reactant complex of the gas-phase ligand exchange SiH(CH3)2(N(CH3)2) + AlH3 → SiH2(CH3)(N(CH3)2) + AlH2(CH3), calculated as a singlet by ωB97X-D3(BJ) => ΔS with respect to the free reactants at 298 K and 1 bar -170.5 J/(mol K), r_N–Al (extra reactant–reactant bond) 2.04 Å, N-Al MBO (additional reactant–reactant bond) 0.51, Hirshfeld group charge Q of the atoms originating from the first reactant 0.32 e
intermediate formed when BBr$_{3}$ undergoes gas-phase ligand exchange with AlI$_{3}$ to yield BBr$_{2}$I and AlBrI$_{2}$, S = 0, new bonds formed and old bonds not yet broken by ωB97X-D3(BJ) => ΔS with respect to the free reactants at 298 K and 1 bar -165.3 J/(mol K), Hirshfeld group charge Q of the atoms originating from the first reactant -0.09 e
entrance-channel complex of the gas-phase ScHBr$_{2}$ + BH$_{3}$ → ScH$_{2}$Br + BH$_{2}$Br exchange reaction, calculated as a singlet by ωB97X-D3(BJ) => ΔS with respect to the free reactants at 298 K and 1 bar -136.5 J/(mol K), r_Sc–B (extra reactant–reactant bond) 2.23 Å, Sc-B MBO (additional reactant–reactant bond) 0.60, r_Sc–H (extra reactant–reactant bond) 2.08 Å, Sc-H MBO (additional reactant–reactant bond) 0.25, r_H–B (extra reactant–reactant bond) 1.26 Å
product-side complex in the gas-phase protolytic ligand exchange TiH$_{3}$I + H$_{2}$ → TiH$_{4}$ + HI, calculated as a singlet by ωB97X-D3(BJ) => ΔS with respect to the free reactants at 298 K and 1 bar -91.6 J/(mol K), Hirshfeld group charge Q of the atoms originating from the first reactant 0.10 e
the product complex of the gas-phase protolysis MoH(O)2Br + H2 → MoH2(O)2 + HBr, singlet by ωB97X-D3(BJ) => ΔS with respect to the free reactants at 298 K and 1 bar -109.3 J/(mol K), Hirshfeld group charge Q of the atoms originating from the first reactant -0.01 e
product adduct in the gas-phase ligand-exchange reaction of WH$_{3}$F$_{3}$ with AlH$_{3}$ to give WH$_{4}$F$_{2}$ and AlH$_{2}$F, calculated as a singlet by ωB97X-D3(BJ) => ΔS with respect to the free reactants at 298 K and 1 bar -149.6 J/(mol K), r_W–Al (extra reactant–reactant bond) 2.90 Å, W-Al MBO (additional reactant–reactant bond) 0.23, r_W–H (extra reactant–reactant bond) 1.76 Å, W-H MBO (additional reactant–reactant bond) 0.62, r_F–Al (extra reactant–reactant bond) 1.72 Å
reactant complex of the gas-phase oxidative addition CuCp + CH3CH2I → Cu(C2H5)CpI, calculated as a singlet by ωB97X-D3(BJ) => ΔS with respect to the free reactants at 298 K and 1 bar -140.2 J/(mol K), Hirshfeld group charge Q of the atoms originating from the first reactant -0.17 e
initial complex formed between Sn(CH$_{3}$O)$_{2}$(CH$_{3}$)$_{2}$ and CH$_{3}$OH in the gas phase before protolytic cleavage to Sn(CH$_{3}$O)$_{3}$(CH$_{3}$) and CH$_{4}$, calculated as a singlet by ωB97X-D3(BJ) => ΔS with respect to the free reactants at 298 K and 1 bar -160.1 J/(mol K), Hirshfeld group charge Q of the atoms originating from the first reactant -0.03 e
initial complex formed between RhCl3 and SiHCl3 in the gas phase before the oxidative-addition step that yields RhH(SiCl3)Cl3, spin multiplicity 1 by ωB97X-D3(BJ) (remark: a ground state's spin is unsure) => ΔS with respect to the free reactants at 298 K and 1 bar -175.1 J/(mol K)
product complex of the gas-phase ligand exchange SiH3N(CH3)2 + Ga(CH3)3 → SiH2(CH3)(N(CH3)2) + GaH(CH3)2, calculated as a singlet by ωB97X-D3(BJ) => ΔS with respect to the free reactants at 298 K and 1 bar -201.3 J/(mol K), r_N–Ga (extra reactant–reactant bond) 2.16 Å, N-Ga MBO (additional reactant–reactant bond) 0.35, Hirshfeld group charge Q of the atoms originating from the first reactant 0.14 e
product complex of the gas-phase protolysis Ti(N(CH3)2)3Cp + HI → Ti(N(CH3)2)3I + CpH, calculated as a singlet by ωB97X-D3(BJ) => ΔS with respect to the free reactants at 298 K and 1 bar -113.7 J/(mol K), Hirshfeld group charge Q of the atoms originating from the first reactant 0.18 e
product complex of the gas-phase reaction CoCp(CO)2 + SiF(OSiH3)3 → CoF(CO)2 + Si(OSiH3)3(cyclo[CHCHCHCHCH]), singlet; second reactant: a molecular model of a fluoride; surface modeled: silica by ωB97X-D3(BJ) => ΔS with respect to the free reactants at 298 K and 1 bar -224.6 J/(mol K), r_Co–Si (extra reactant–reactant bond) 2.76 Å, Co-Si MBO (additional reactant–reactant bond) 0.22, r_Co–H (extra reactant–reactant bond) 1.69 Å, Co-H MBO (additional reactant–reactant bond) 0.28, Hirshfeld group charge Q of the atoms originating from the first reactant 0.21 e
the reactant complex of the gas-phase protolysis PtF6 + CH3OH → Pt(CH3O)F5 + HF, triplet by ωB97X-D3(BJ) => ΔS with respect to the free reactants at 298 K and 1 bar -126.8 J/(mol K), Hirshfeld group charge Q of the atoms originating from the first reactant -0.44 e, fragment spin population of reactant 1 1.00
intermediate formed when WO$_{2}$Cl$_{2}$ undergoes gas-phase ligand exchange with BBr$_{3}$ to yield WO$_{2}$BrCl and BBr$_{2}$Cl, singlet, whose only reacting bonds are the old W-Cl and the new W-Br, off the path by ωB97X-D3(BJ) => ΔS with respect to the free reactants at 298 K and 1 bar -170.8 J/(mol K), r_W–Br (extra reactant–reactant bond) 3.12 Å, W-Br MBO (additional reactant–reactant bond) 0.21, r_O–B (extra reactant–reactant bond) 1.34 Å, O-B MBO (additional reactant–reactant bond) 1.39, Hirshfeld group charge Q of the atoms originating from the first reactant -0.05 e
reactant complex of the gas-phase ligand exchange Ti(N(CH3)2)3Cp + Al(CH3)3 → Ti(N(CH3)2)2(CH3)Cp + Al(N(CH3)2)(CH3)2, calculated as a singlet by ωB97X-D3(BJ) => ΔS with respect to the free reactants at 298 K and 1 bar -239.0 J/(mol K), Hirshfeld group charge Q of the atoms originating from the first reactant 0.36 e
the reactant complex of the gas-phase ligand exchange CoCl2 + Si2H6 → CoHCl + SiH3SiH2Cl, quartet by ωB97X-D3(BJ) => ΔS with respect to the free reactants at 298 K and 1 bar -139.0 J/(mol K), r_Co–Si (extra reactant–reactant bond) 2.75 Å, Co-Si MBO (additional reactant–reactant bond) 0.23, r_Co–H (extra reactant–reactant bond) 1.93 Å, Co-H MBO (additional reactant–reactant bond) 0.21, Hirshfeld group charge Q of the atoms originating from the first reactant -0.25 e